DFT results

1. orthorhombic N5Ta3, tungsten at the tantalum position, 8f site, CN = 6 (N), mean bond length 2.09 Å, elemental-referenced Δμ_W = 0 eV and Δμ_Ta = -1.68 eV: r2SCAN with HSE06 band edges (remark: the defect may not keep this charge in a larger cell; not checked against measurements) formation energy E_f of the defect with charge -3 for a Fermi level at the top of the valence band 8.78 eV
2. layered hexagonal (held flat) AlN with Sc on 50% of the cation sites, clamped to the wurtzite phase's (0001) plane at -2% biaxial strain, one quasi-random Al24Sc24N48 cell: r2SCAN+rVV10 mean Bader charge on Al atoms 2.51 e, mean Bader charge on Sc atoms 1.85 e, mean Bader charge on N atoms -2.18 e
3. substitutional N at the O site in a-InGaZnO with In:Ga:Zn = 5:1:3, local environment of the original O: three In–O bonds (2.07, 2.23, 2.34 Å), one Zn–O bond (2.15 Å): r2SCAN (remark: a learned potential made the glass; not checked against measurements, and a related check on crystals missed; one site in one model; may include the glass's own relaxation; in a larger cell the conduction band may take its electrons) (+1/-1) transition level above the valence band 0.88 eV
4. CHCCHCHCHO adsorbed on Mo(110): r2SCAN+rVV10//rev-vdW-DF2 (remark: the same calculation in rev-vdW-DF2 missed its lab check on binding energies) Gibbs adsorption energy within the harmonic approximation at 200 °C and 10 Pa -5.23 eV, Gibbs adsorption energy within the harmonic approximation at 300 °C and 10 Pa -4.90 eV, Gibbs adsorption energy within the harmonic approximation at 400 °C and 10 Pa -4.56 eV
5. the fcc Cu(111) / 4 atomic planes of CsCl-type NiAl(110) / fcc Cu(111) junction, listed from the bottom up, matched at 16:8:16 surface cells, strained by up to 3.3%, each crystal's close-packed rows turned from the last one's by 10° then 10°, the two leads aligned: LAK + Landauer transport (remark: the same calculation in r2SCAN missed its lab check on sharp joins of pure metals; an idealized interface) area-specific resistance 0.521 fΩ m², R̄ 36.7 %, Landauer conductance per unit cross-sectional area 0.7046 ×10¹⁵ S/m²
6. gas-phase dissociation MoO2Cl2(py)⁺ (rearranged) → MoO2Cl(py)⁺ + Cl, py: pyridine: ωB97M-V//ωB97X-D3(BJ) (remark: not checked against measurements) D(0 K) 1.02 eV
7. α-cristobalite SiO2(101) with 4.9 single silanols per nm², band of the antisymmetric Mo-Cl stretch of Cl bonded to Mo (one mode per cell) at the reacting site after the step O-MoCl4* + H2O → O-MoCl3(OH)* + HCl (earlier: MoCl5 binds at O-H and loses Cl as HCl), 1.6 nm² cell: rev-vdW-DF2 (remark: not checked against measurements; the product may have lower forms; less sure, as it couples to atoms that were held) IR band intensity per simulation cell (electric field along the surface normal) 3.6 km/mol
8. gas-phase dissociation SnMe2(OMe)2⁺ → SnMe2(OMe)⁺ + OCH3: ωB97M-V//ωB97X-D3(BJ) (remark: not checked against measurements) D(0 K) 1.25 eV
9. gas-phase dissociation Ta(tBu)Cl4 → Ta(tBu)Cl3 + Cl: ωB97M-V//ωB97X-D3(BJ) (remark: not checked against measurements) bond dissociation energy (BDE) at 0 K 3.60 eV
10. Fe-doped, O-deficient tetragonal HfO2 (P42/nmc) with Fe on 18.8% of cation sites and compensating vacancies on 4.69% of O sites, unstressed, disorder represented by a single Hf26Fe6O61 quasirandom cell: r2SCAN+rVV10 (remark: not checked against measurements; the tetragonal cell is distorted, and is tetragonal only on average) isotropic aggregate bulk modulus, (K_V + K_R)/2 205 GPa, Hill-averaged shear modulus 83 GPa
11. amorphous In3GaZn2O8 capped with amorphous HfO2, added F atom (bonded to 1 Zn at 1.99 Å, 1 Hf at 2.17 Å and 1 Ga at 2.17 Å; 0.6 Å into the amorphous In3GaZn2O8 from the interface) at an O vacancy with added F (charge +1; 0.6 Å into the amorphous In3GaZn2O8 from the interface) in a stack: HSE06 (remark: one small model of the interface; includes a wider rearrangement of the stack) ground-state F partial charge from intrinsic atomic orbitals -0.59 e
12. tetragonal (P42/nmc) ZrO2 with Gd on 12.5% of the cation sites and compensating vacancies on 3.12% of the O sites, clamped to the polar phase's (001) plane at 0% biaxial strain, in its own lowest orientation, one quasi-random Zr28Gd4O62 cell: PBEsol (remark: the same calculation in r2SCAN+rVV10 missed its lab check; the tetragonal cell is distorted, and is tetragonal only on average) direction-averaged clamped-strain static permittivity 34.4, clamped out-of-plane static dielectric constant with the c axis lying in the film plane 37.2, smallest principal component of the clamped static dielectric tensor 25.7, intermediate principal low-frequency dielectric constant at constant strain, ionic plus electronic 36.8, largest principal static dielectric constant at fixed strain 40.7
13. reaction TiCpCl3(g) + 4 SiH2I2(g) → TiSi2(s) + CpH(g) + 3/2 SiCl2(g) + 1/2 SiI2(g) + 7 HI(g): r2SCAN+rVV10//rev-vdW-DF2 (remark: this method missed its lab check, putting depositions too far uphill) electronic contribution to the reaction energy 9.00 eV, Gibbs reaction energy at 200 °C, all gases at 1 bar each 5.50 eV, Gibbs reaction energy at 300 °C, all gases at 1 bar each 4.85 eV, Gibbs reaction energy at 400 °C, all gases at 1 bar each 4.20 eV
14. monoclinic O2Zr, complex formed by hydrogen in an interstitial position and chlorine at the oxygen position, charge +2, at a 3-fold site of O, C1 symmetry, local vibrational mode: the 2nd highest of 2, a bend or wag of H across its bond to O: r2SCAN harmonic wavenumber shift Δν for ¹⁸O-for-¹⁶O substitution at one oxygen atom 0.97 Å from the defect's hydrogen -3.2 cm⁻¹
15. Al3Ti (I4/mmm, #139), titanium vacancy, Strukturbericht D0_22: LAK + defect scattering theory (remark: not checked against measurements) direction-averaged residual resistivity per atomic percent in the dilute limit 38.6 μΩ cm per at.%
16. Li2PtSb (F-43m, #216), at the r2SCAN equilibrium geometry: r2SCAN + spin-orbit coupling + Boltzmann transport with a constant mean free path (remark: the same calculation in r2SCAN missed its lab check) apparent carrier density 1/(e·abs(⟨R_H⟩)) at 295 K 2.23 ×10²² cm⁻³, μ_Hall/ℓ (T = 295 K, MFP ℓ in nm) 2.28 cm2/V·s